Computed values

We ran HSE06 on substitutional lead on the germanium site in ordered Sn<sub>0.5</sub>Ge<sub>0.125</sub>Si<sub>0.375</sub> (Amm2, no. 38) (1 in 4) (remark: doubtful: it includes the strain energy of another functional's geometry) and found that its energy of substitution is 0.82 eV.
We ran GW (G0W0 from r2SCAN) on ordered MgS<sub>0.2</sub>Te<sub>0.8</sub> (Imm2, no. 44) and found that its calculated electronic band gap is 3.51 eV.
When the (100) surface of BaGaSbF (P4/nmm) (9.6 Å film) is calculated with HSE06 (remark: doubtful: it includes the strain energy of another functional's geometry), the surface energy is 0.30 J/m^2.
When substitutional indium on the tin site (3-fold site) in ordered Sn<sub>0.5</sub>Ge<sub>0.5</sub>S<sub>0.25</sub>Te<sub>0.75</sub> (R3m, no. 160) (1 in 8) is calculated with r²SCAN, the energy of substitution is -0.14 eV.
We ran r²SCAN on a (110) slab of Cs<sub>2</sub>GeBr<sub>6</sub> (Fm-3m, no. 225) (15.1 Å film) and found that its CBM depth below vacuum is 5.35 eV.
We ran GAM on Pt substituting for Ni in Ir2NiCu2Al3 (Cmm2) (1 in 4) and found that its electronic density of states near the Fermi level (within about 0.4 eV) is 0.490 states/eV per atom.
We ran HSE06 on a (010) slab of ordered PbS<sub>0.2</sub>Se<sub>0.4</sub>Te<sub>0.4</sub> (C2/m, no. 12) (4.4 Å film) and found that its calculated E<sub>g</sub> (direct) is 1.927 eV.
We ran PBEsol on Ti<sub>3</sub>Fe<sub>8</sub>Al (P3m1, no. 156) and found that its electronic density of states near the Fermi level (within about 0.4 eV) is 1.171 states/eV per atom, its spin polarisation near the Fermi level is -6.00 % and its maximum spin magnetic moment on a single atom is 1.177 Bohr magnetons.
When a substitutional carbon dopant (site 4 of 4) in P (Amm2, no. 38) (1 in 24) is calculated with rVV10, the calculated largest gap near E<sub>F</sub> is 0.496 eV and the calculated HOMO-LUMO energy gap ΔE<sub>HL</sub> is 0.000 eV. In experiments on undoped P (black phosphorus), the band gap is 0.3 eV (layered).
We ran r2SCAN+rVV10 on substitutional bismuth on the ruthenium site in 6H-perovskite Ba<sub>3</sub>CaRu<sub>2</sub>O<sub>9</sub> (1 in 4) (remark: not the ground state; doubtful: it includes the strain energy of another functional's geometry) and found that its energy of substitution is 1.09 eV.
We ran r²SCAN on a neutral aluminum monovacancy (site 1 of 2) in IrCoNi<sub>2</sub>Al<sub>4</sub> (I4mm, no. 107) (32-atom cell) and found that its average displacement of first-nearest-neighbor atoms away from the defect site is -0.035 Å and its largest atomic shift in the host crystal is 0.115 Å.
When a (100) slab of Sr<sub>2</sub>CoPtO<sub>6</sub> (I4/m, no. 87) (5.2 Å film) is calculated with LDA, the electronic density of states near the Fermi level (within about 0.2 eV) is 0.719 states/eV per atom, the spin polarisation near the Fermi level is -3.54 % and the maximum spin magnetic moment on a single atom is 1.685 Bohr magnetons.
When Fe3Co2 (I4/mmm) is calculated with LDA, the electronic density of states near the Fermi level (within about 0.2 eV) is 0.870 states/eV per atom, the spin polarisation near the Fermi level is -56.79 % and the maximum spin magnetic moment on a single atom is 2.631 Bohr magnetons.
We ran PBEsol on a (101) slab of Zr<sub>3</sub>Mn<sub>2</sub>Zn (P4/mmm, no. 123) (6.0 Å film) and found that its electronic density of states near the Fermi level (within about 0.2 eV) is 1.085 states/eV per atom, its spin polarisation near the Fermi level is 3.21 % and its maximum spin magnetic moment on a single atom is 3.407 Bohr magnetons.
We ran PBEsol on a (110) slab of MoIr (P4/mmm, no. 123) (9.7 Å film) and found that its work function Φ is 4.73 eV.
We ran r²SCAN on In substituting for Ge in Zn2Ge2PAs3 (C2) (1 in 8) and found that its calculated largest gap near E<sub>F</sub> is 0.754 eV and its calculated HOMO-LUMO energy gap ΔE<sub>HL</sub> is 0.000 eV.